crystal, symmetry, functional, remark, E_form [eV/atom]
Ag2Zn8Ga, No. 12, HSE06, doubtful: it includes the strain energy of another functional's geometry, 0.0
HfSe4, No. 124, r2SCAN, -, -0.9
HfTi3Mo4N4, No. 107, r2SCAN, -, -1.2
PdPtAuZn, No. 139, LDA, doubtful: it includes the strain energy of another functional's geometry, -0.3